Calculated properties

r2SCAN gives Cu2Au7Al2 (C2/m) a plasma frequency of 6.19 eV, a root-mean-square Fermi velocity of 9.23 ×10⁵ m/s, a product of electrical resistivity ρ and carrier mean free path λ of 12.3 ×10⁻¹⁶ Ω m², a minimum unscreened plasma frequency of 5.50 eV, a max. plasma freq. of 6.65 eV and a resistivity × MFP along the best axis of 11.0 ×10⁻¹⁶ Ω m².
r2SCAN+U gives CrVO3 (R-3) a band gap pressure coefficient of -10.0 meV/GPa, a calculated derivative of the band gap with respect to ln V of 2.30 eV, a calculated rate of change of the minimum vertical gap with the natural logarithm of volume of 2.06 eV, a d ln M/d ln V of 0.25 and a bulk modulus of 230 GPa.